Computed values

Crystal	Space group	Theory	Conduction-band effective mass [mₑ]
C5H6AgN3O3	No. 1	r2SCAN+rVV10	3.10
Ge2TeSe	R3m	r2SCAN+rVV10	0.23